When CoAuCuIn in F-43m is calculated with DFT-PBE, the net magnetic moment is 0.2 μB per atom.
When trigonal Mo1 S1 Se3 W1 in P3m1 is calculated with GFN1-xTB (tight binding) (remark: doubtful: it relaxed to a cell whose proportions differ from the given one's by over 8%), the volume is 19 Å³ per atom.
We ran DFT-PBE on monoclinic Ni1 Ru1 Si2 Ti2 in P21/m and found that its lattice constant a is 6.164 Å, its lattice constant b is 3.792 Å, its lattice constant c is 7.151 Å, its density is 6.192 g/cm³, its mean distance to the nearest neighbour is 2.442 Å and its β of the conventional cell is 90.57 °.
When cubic Ba2 Nb1 O6 Zr1 in Fm-3m is calculated with SevenNet-l3i5 (machine-learned potential) (remark: without LO-TO splitting), the highest zone-center phonon frequency is 708 cm⁻¹.
We ran hybrid DFT (HSE06) on tetragonal Mg1 Na1 P1 in P4/nmm and found that its theoretical smallest direct gap is 2.453 eV.
We ran DFT-PBE on hexagonal Mn1 Te1 in P63/mmc (remark: doubtful) and found that its density of states within about 0.2 eV of the Fermi level is 0.313 states/eV per atom.
When orthorhombic Hg1 Na2 O4 Si1 in C2221 is calculated with WC (remark: doubtful: it includes the strain energy of another functional's geometry), the formation energy is -1.8 eV per atom.
We ran DFT-PBEsol on tetragonal C2 Nb1 Sc1 in P4/mmm and found that its formation energy is -0.7 eV per atom.